HISS gives Zr6In4AlGa (I4/mmm) a density of states within about 0.4 eV of the Fermi level of 0.486 states/eV per atom, a highest zone-centre vibration of the computed cell of 320.2 cm⁻¹ and an energy of mixing from Zr3In2Al and Zr3In2Ga in the P4/mmm structure of 1.905 meV/atom.